{"formula": "Co2As2O7", "sg": "C2/m", "case": "at 15 GPa", "xc": "PBEsol+SOC", "largest local spin magnetic moment μ_spin [μ_B]": 2.565, "max. abs. orbital moment on a single atom [μ_B]": 0.191}
{"formula": "V2GaC", "sg": "P63/mmc", "xc": "r2SCAN+SOC", "average DOS within approximately ±0.2 eV of the Fermi level [states/eV per atom]": 0.563}
{"formula": "Pb3S4Sb2Te2", "sg": "R-3m, rhombohedral", "xc": "HSE06", "remark": "doubtful: it includes the strain energy of another functional's geometry", "ΔHf [eV per atom]": -0.4}
{"formula": "IrTa", "sg": "Cmcm, orthorhombic", "xc": "r²SCAN", "average DOS within approximately ±0.2 eV of the Fermi level [states/eV per atom]": 0.535, "average band velocity magnitude at EF [10⁵ m/s]": 4.067, "unscreened plasma energy averaged over polarisation directions [eV]": 4.107, "ρ × λ (directional average) [10⁻¹⁶ Ω m²]": 14.20}
{"formula": "InAlN2", "sg": "R-3m", "xc": "PBEsol", "atomic volume [Å³/atom]": 10}
{"formula": "BaGa3Mg", "sg": "I-4m2, tetragonal", "xc": "PBEsol", "average DOS within approximately ±0.2 eV of the Fermi level [states/eV per atom]": 0.356, "GH [GPa]": 33.08, "Young's modulus (Voigt–Reuss–Hill average) [GPa]": 80.58, "stiffness matrix element C11 [GPa]": 77.38, "stiffness matrix element C12 [GPa]": 33.84, "stiffness matrix element C13 [GPa]": 32.11}
{"formula": "HfMoTi2", "sg": "Immm, orthorhombic", "case": "using the HfTi2Cr cell parameters", "xc": "PBEsol", "remark": "without LO-TO splitting", "highest optical phonon frequency at Γ [1/cm]": 255}
{"formula": "SnSi2Ge3", "sg": "P3m1", "case": "-0.5% biaxial strain in the (0001) plane", "xc": "HSE06", "remark": "doubtful", "theoretical minimum direct band gap [eV]": 0.332}
{"formula": "GePbTe4", "sg": "I422, tetragonal", "case": "biaxially strained by +1% in the (001) plane, cell otherwise fixed", "xc": "r²SCAN", "average DOS within approximately ±0.2 eV of the Fermi level [states/eV per atom]": 0.118, "strain-induced change in total energy [meV per atom]": 2.138, "average in-plane stress (tensile positive) [GPa]": 1.089}
{"formula": "Cl4In2Zn", "sg": "C2/m, monoclinic", "xc": "LDA", "average electron effective mass [m₀]": 0.56}
{"formula": "Cd2Se3Sn2Te", "sg": "Pm, monoclinic", "case": "using the Zn2Cd2Se3Te cell parameters", "xc": "HSE06", "remark": "doubtful", "theoretical minimum direct band gap [eV]": 0.587}
{"formula": "Au2Rb2Se4Th", "sg": "C2/m, monoclinic", "xc": "HSE06", "theoretical band gap [eV]": 1.6}